When Ba2Sr2Y2Cu6O13 (Fmm2) is calculated with DFT (r2SCAN) (remark: without LO-TO splitting), the highest phonon wavenumber at q = 0 (without LO–TO splitting) is 650 cm⁻¹. We ran DFT (r2SCAN) on TmNbO4 (C2/c) (remark: without LO-TO splitting) and found that its highest phonon wavenumber at q = 0 (without LO–TO splitting) is 814 cm⁻¹. We ran DFT (r2SCAN) on Sr₃RhTi₂O₉ (P-3m1, No. 164) (remark: has imaginary modes; without LO-TO splitting) and found that its highest phonon wavenumber at q = 0 (without LO–TO splitting) is 821 cm⁻¹. When LaMnGeO₅ (P-1, No. 2) is calculated with r2SCAN+U (remark: without LO-TO splitting), the highest phonon wavenumber at q = 0 (without LO–TO splitting) is 790 cm⁻¹.